Computed values

With GW (G₀W₀@r2SCAN), we obtain for Bi$_2$ZnF$_{12}$ (P$\bar{1}$) a calculated band gap of 5.6 eV. With HSE12s, we obtain for Zn5S2Te3 (I-4m2) a calculated band gap of 2.2 eV.